Computed values

compound; symmetry; system; method; volume [Å³/atom]
C2CdN4Zn; R-3m; m/n superlattice, m = 1, n = 1; PET-MAD-S 1.6 (machine-learned potential); 11.8
CMoNNb; P-3m1; m/n superlattice, m = 2, n = 2; DFT-PBEsol; 10.5
SiTaTi; P4/nbm; m/n superlattice, m = 2, n = 2; PET-MAD-S 1.6 (machine-learned potential); 15.8
CdHgOTe; I2_12_12_1; m/n superlattice, m = 1, n = 1; DFT-r2SCAN; 24.6